Computed values

LiYS2 in R-3m was studied in DFT-r2SCAN, where its formation energy per atom equals -2.12 eV/atom.

Ca2MgSb2 in Cmc2_1 was studied in r²SCAN and r²SCAN+rVV10, where its index of refraction for a-polarized light equals 3.048, its refractive index for light polarized along the b axis equals 3.060 and its index of refraction for c-polarized light equals 3.009.

Within r²SCAN+U, glaserite-type Na3Fe(PO4)2 (at T = 300 K) is found to have a cutoff frequency for 50% of the phonon heat transport in 100 nm grains of 78 cm^-1 and a cutoff frequency for 90% of the phonon heat transport in 100 nm grains of 297 cm^-1.

Within DFT-r2SCAN, NbSbO4 in Pna21 (at 300 K) is found to have a median free path of the heat carriers of 8.0 nm, a median group velocity v_g of the heat carriers of 2.3 km s⁻¹ and a median relaxation time τ of the heat carriers of 3.6 ps.

Within DFT-r2SCAN, CuRhGeS4 in Imma is found to have a Fröhlich coupling constant α for electrons of 0.239, a polaron binding energy for electrons of 6.4 meV, a polaronic electron mass of 0.41 mₑ, a hole–LO-phonon Fröhlich coupling α_h of 0.356, a polaronic binding energy of a hole of 9.5 meV and a hole polaron effective mass of 0.75 mₑ.

SrCaSi in Pnma was studied in DFT-r2SCAN, where its largest phonon frequency in the Brillouin zone equals 277 cm^-1, its highest longitudinal-optic mode frequency at the Brillouin zone centre equals 277 cm^-1, its average phonon frequency equals 152 cm^-1, its Debye characteristic temperature from the first moment of the phonon spectrum equals 292 K, its largest phonon band gap equals 0 cm^-1 and its zero-point vibrational energy (ZPVE) equals 28.3 meV per atom.

Ho2NiGe6 in Amm2 was studied in DFT-r2SCAN, where its resistivity temperature coefficient α at 300 K equals 0.35 % per K, its resistivity ρ at T = 77 K equals 7.7 micro-ohm cm, its resistivity of a 8 nm nanowire along the most favorable of the three axes at 300 K equals 45 micro-ohm cm, its current-weighted average electron MFP ⟨ℓ⟩ at 300 K equals 6.4 nm, its Drude momentum relaxation time at 300 K equals 7.3 fs and its electronic part of the thermal conductivity at 300 K derived from the electrical resistivity via the W–F law equals 19 W m-1 K-1.

Within r²SCAN+U and HSE06, BaSr2Mn2Si4O14 in C2 is found to have a maximum longitudinal piezoelectric stress coefficient of 0.47 C m⁻², a maximum longitudinal piezoelectric strain coefficient of 12.3 pC/N, a max. piezo charge constant d (shear mode) of 30.2 pC/N, a magnitude of the hydrostatic piezoelectric strain constant of 1.1 pC/N, a maximum g_33 over all directions of 139 mV m/N and a maximum k_t² of 1.7 %.